Calculated properties

## amorphous InGaZnO4 (cooled at 270 K/ps), Zn atom (bonded to 3 O and 1 H; to 4 O without the defect; 1.71 Å from the defect) at an O vacancy holding one H (charge +1; as H on metal; the missing O was bonded to 2 In and 2 Zn; nearest metals Zn at 1.8 Å, Zn at 1.8 Å, In at 2.6 Å, In at 2.7 Å and Ga at 2.8 Å)
LAK on r2SCAN geometries results
remark: such values missed their lab check; a learned potential made the glass
⁶⁷Zn quadrupole coupling constant (C_Q): 36.2 MHz

## α-cristobalite SiO2(101) with 4.9 single silanols per nm², etch step (*O)3Si(OH) + HBr(g) → (*O)3SiBr + H2O(g) (HBr replacing OH), 1.63 nm² cell
HSE06-D3(BJ)//r2SCAN+rVV10 results
remark: r2SCAN+rVV10 missed its lab check on barriers
energy barrier from the adsorbed state: 1.00 eV
ΔETS (relative to the separated reactants): 0.57 eV
reverse reaction barrier with the products still adsorbed: 0.94 eV